According to r²SCAN, Ti6VW3Si6 (space group P312) has an energy of mixing from Ti3V2Si3 and Ti3W2Si3 in the P63/mcm structure of -8.678 meV/atom.
At the PBE level, Ti6V3WSi6 (space group No. 149) shows an energy of mixing from Ti3V2Si3 and Ti3W2Si3 in the P63/mcm structure of -7.548 meV/atom.